We ran harmonic transition-state theory on RPBE//rev-vdW-DF2 on the reaction Ir(MeCp)(chd)* → Ir(cyclo[C(CH2)CHCHCHCH])(chd)* + H* on Ir(100) (chd: 1,3-cyclohexadiene) (remark: an adsorbate's ring lies on the surface, and has nearly left its metal) and found that its log10 k_fwd (s⁻¹) at 200 °C is 4.4, its log10 k_fwd (s⁻¹) at 300 °C is 5.9, its log10 k_fwd (s⁻¹) at 400 °C is 6.9 and its log10 of the site-normalized backward rate constant in s⁻¹ at unit coverages, 300 °C is -3.8.
When the reaction Ru(EtCp)(dmpd)* → Ru(cyclo[C(CHCH3)CHCHCHCH])(dmpd)* + H* on Ru(0001) precovered with 7.5 CO per nm² (1.59 nm² cell, dmpd: 2,4-dimethylpentadienyl) is calculated with harmonic transition-state theory on rev-vdW-DF2 (remark: this method missed its lab check on clean surfaces' barriers; may be too fast, as any rise to the separated fragments isn't counted), the log10 k_fwd (s⁻¹) at 200 °C is 10.9, the log10 k_fwd (s⁻¹) at 300 °C is 11.3 and the log10 k_fwd (s⁻¹) at 400 °C is 11.7.
When the elementary step Rh(1,3-cyclohexadiene)* → Rh(cyclo[CH₂CHCHCHCHCH])* + H* over Rh(100) (chd: 1,3-cyclohexadiene) is calculated with harmonic transition-state theory on r2SCAN+rVV10//rev-vdW-DF2 (remark: the same calculation in rev-vdW-DF2 missed its lab check on barriers), the log10 k_fwd (s⁻¹) at 200 °C is 5.7, the log10 k_fwd (s⁻¹) at 300 °C is 7.0 and the log10 k_fwd (s⁻¹) at 400 °C is 7.9.
When the reaction CH3CH2OH* → CH2CH2OH* + H* on Mo(110) precovered with 2.9 (CH3)3CN per nm² (1.75 nm² cell) is calculated with harmonic transition-state theory on r2SCAN+rVV10//rev-vdW-DF2 (remark: the same calculation in rev-vdW-DF2 missed its lab check on clean surfaces' barriers), the log10 k_fwd (s⁻¹) at 200 °C is 2.5, the log10 k_fwd (s⁻¹) at 300 °C is 4.1, the log10 k_fwd (s⁻¹) at 400 °C is 5.3, the log10 of the site-normalized backward rate constant in s⁻¹ at unit coverages, 300 °C is 0.3 and the log10 γ (reaction probability per gas-phase collision with the surface, no blocking by the layer, 300 °C) is -6.3.